## HfTa2C3 (P-3m1), -0.5% uniaxial strain along [1-100]
GGA-PBEsol results
N(E) within ~0.2 eV of E$_{F}$: 0.275 states/eV per atom
strain energy E$_{s}$: 0.461 meV per atom
uniaxial stress σ (positive in tension): -2.524 GPa

## titanium dioxide(B) (No. 12)
rigid-ion Morse (force field) results
remark: doubtful: it relaxed to a cell whose proportions differ from the given one's by over 8%
ΔE relative to Pbcn: 19.56 meV per atom

## Cd2 Hg2 Te5 Zn1 (No. 44)
GGA-PBEsol results
cell volume per atom: 33.2 Å³/atom

## Al3 Ni2 Rh1 (No. 123)
PET-OMat-S (machine-learned potential) results
wavenumber of the lowest-lying optical phonon at the Brillouin zone centre (negative if imaginary): 122.8 cm-1

## carobbiite (potassium fluoride), +1.5% uniaxial strain along [111], other dimensions held
DFT-LDA results
calculated VBM–CBM gap: 6.29 eV
lab value: unstrained KF (Fm-3m): band gap = 10.9 eV

## Cu3Pb (P-6m2)
r2SCAN+D3(BJ) results
remark: doubtful
average v$_{F}$: 8.433 10⁵ m/s

## Co2 Ni5 Pt1 (No. 123)
GGA-PBEsol results
D$_{calc}$: 11.39 g/cc
mean NN distance: 2.462 Å
a: 3.543 Å
lattice constant c: 7.041 Å
average distance from the Co site to its 12 nearest neighbors: 2.501 Å

## Al2 B4 N5 P1 (No. 156)
PBE0 results
calculated VBM–CBM gap: 1.70 eV

## H1 Na1 O6 V2 (No. 146)
PET-MAD-S 1.6 (machine-learned potential) results
cell volume per atom: 10.8 Å³/atom

## Mn3Fe5 (Cmm2), at 12 GPa
MEAM (force field) results
cell volume per atom: 11.2 Å³/atom

## Cr1 O5 Si1 Sr1 (No. 15)
r²SCAN results
magnetic moment: 0.25 μB per atom

## Hf1 Se8 Zr3 (No. 115), at 1.5 GPa
GFN1-xTB (tight binding) results
cell volume per atom: 23.6 Å³/atom

## Co2 Ge1 Pt2 Si1 (No. 156)
SCAN results
remark: doubtful: it includes the strain energy of another functional's geometry
formation energy from the elements: -0.37 eV atom⁻¹

## sodium manganese pyrophosphate (Na$_{2}$MnP$_{2}$O$_{7}$) (No. 74)
PBE+U results
magnetic moment: 0.00 μB per atom

## Al1 In1 P2 (No. 115), -1% biaxial strain in the (001) plane
GGA-PBEsol results
a: 3.970 Å
lattice constant c: 5.724 Å
D$_{calc}$: 3.751 g/cc
mean NN distance: 2.413 Å
min. Al–1NN distance: 2.377 Å
d$_{max}$ from Al to its first coordination shell: 2.377 Å

## Ca2MgH4P2O10 (P-1), +2% biaxial strain in the (001) plane, other dimensions held
GGA-PBEsol results
mean NN distance: 1.493 Å
min. Ca–1NN distance: 2.389 Å
d$_{max}$ from Ca to its first coordination shell: 2.761 Å